Calculated properties

Calculations on perovskite KNiF3 (space group Pm-3m) (-1.5% biaxial strain in the (001) plane) with r2SCAN yield a V/N of 12.5 Å³ per atom.